monoclinic (P21/c) Hf0.5Zr0.5O2, clamped to the polar phase's (001) plane at -2% biaxial strain, in its own lowest orientation, one quasi-random Hf16Zr16O64 cell
functional: LDA
remark: not checked against measurements
smallest pseudocubic lattice constant: 4.897 angstrom
intermediate pseudocubic lattice constant: 5.094 angstrom
long-axis lattice parameter of the pseudocubic cell: 5.307 angstrom

tetragonal (P42/nmc) Hf0.25Zr0.75O2 with Ca on 3.12% of the cation sites and compensating vacancies on 1.56% of the O sites, stress-free, one quasi-random Zr24Hf7CaO63 cell
functional: r2SCAN+rVV10
remark: not checked against measurements
smallest pseudocubic lattice constant: 5.083 angstrom
intermediate pseudocubic lattice constant: 5.084 angstrom
long-axis lattice parameter of the pseudocubic cell: 5.184 angstrom

non-polar orthorhombic (Pbcn) HfO2, clamped to the polar phase's (011) plane at +3% biaxial strain, in its own lowest orientation
functional: r2SCAN+rVV10
remark: not checked against measurements
smallest pseudocubic lattice constant: 4.795 angstrom
intermediate pseudocubic lattice constant: 5.388 angstrom
long-axis lattice parameter of the pseudocubic cell: 5.661 angstrom

P21/c HfO₂ with 12.5% of the cations replaced by Ce, film constrained in plane to the (001) net of the polar phase, biaxially strained by 0%, own lowest-energy orientation, alloy modeled by one Hf₂₈Ce₄O₆₄ SQS
functional: r2SCAN
remark: not checked against measurements
smallest pseudocubic lattice constant: 5.085 angstrom
intermediate pseudocubic lattice constant: 5.289 angstrom
long-axis lattice parameter of the pseudocubic cell: 5.332 angstrom

antipolar o-ZrO₂ (Pbca) with 6.25% Sc cation substitution compensated by 1.56% vacancies on the O sublattice, film constrained in plane to the (111) net of the polar phase, biaxially strained by 0%, own lowest-energy orientation, alloy modeled by one Zr₃₀Sc₂O₆₃ SQS
functional: PBEsol
remark: not checked against measurements
smallest pseudocubic lattice constant: 5.026 angstrom
intermediate pseudocubic lattice constant: 5.091 angstrom
long-axis lattice parameter of the pseudocubic cell: 5.238 angstrom

antipolar orthorhombic (Pbca) HfO₂ co-doped with 12.5 cat.% La and 12.5 cat.% Nb, fully relaxed, single Hf₂₄La₄Nb₄O₆₄ SQS
functional: r2SCAN
remark: not checked against measurements
smallest pseudocubic lattice constant: 5.077 angstrom
intermediate pseudocubic lattice constant: 5.136 angstrom
long-axis lattice parameter of the pseudocubic cell: 5.278 angstrom

antipolar o-HfO₂ (Pbca) with 9.38% Mg cation substitution compensated by 4.69% vacancies on the O sublattice, fully relaxed, single Hf₂₉Mg₃O₆₁ SQS
functional: r2SCAN+rVV10
remark: not checked against measurements
smallest pseudocubic lattice constant: 5.006 angstrom
intermediate pseudocubic lattice constant: 5.082 angstrom
long-axis lattice parameter of the pseudocubic cell: 5.169 angstrom

tetragonal (P42/nmc) HfO2 with Si on 3.12% of the cation sites and Ti on 3.12% of the cation sites, stress-free, one quasi-random Hf30SiTiO64 cell
functional: r2SCAN+rVV10
remark: not checked against measurements; the tetragonal cell is distorted, and is tetragonal only on average
smallest pseudocubic lattice constant: 5.040 angstrom
intermediate pseudocubic lattice constant: 5.041 angstrom
long-axis lattice parameter of the pseudocubic cell: 5.184 angstrom

tetragonal (P42/nmc) ZrO2 with La on 12.5% of the cation sites, Ce on 6.25% of the cation sites and compensating vacancies on 3.12% of the O sites, stress-free, one quasi-random Zr26La4Ce2O62 cell
functional: LDA
remark: not checked against measurements; the tetragonal cell is distorted, and is tetragonal only on average
smallest pseudocubic lattice constant: 5.124 angstrom
intermediate pseudocubic lattice constant: 5.153 angstrom
long-axis lattice parameter of the pseudocubic cell: 5.158 angstrom

tetragonal (P42/nmc) HfO2 with Sc on 3.12% of the cation sites and H on 1.56% of the anion sites, stress-free, one quasi-random Hf31ScO63H cell
functional: r2SCAN
remark: not checked against measurements
smallest pseudocubic lattice constant: 5.057 angstrom
intermediate pseudocubic lattice constant: 5.057 angstrom
long-axis lattice parameter of the pseudocubic cell: 5.197 angstrom

6.25 cat.% Al + 3.12 cat.% Ce co-doped tetragonal HfO₂ (P42/nmc) with compensating O vacancies on 1.56% of O sites, fully relaxed, single Hf₂₉Al₂CeO₆₃ SQS
functional: r2SCAN
remark: not checked against measurements; the tetragonal cell is distorted, and is tetragonal only on average
smallest pseudocubic lattice constant: 5.063 angstrom
intermediate pseudocubic lattice constant: 5.085 angstrom
long-axis lattice parameter of the pseudocubic cell: 5.210 angstrom

antipolar orthorhombic (Pbca) ZrO2, clamped to the polar phase's (001) plane at -3% biaxial strain, in its own lowest orientation
functional: PBEsol
remark: not checked against measurements
smallest pseudocubic lattice constant: 4.899 angstrom
intermediate pseudocubic lattice constant: 5.099 angstrom
long-axis lattice parameter of the pseudocubic cell: 5.292 angstrom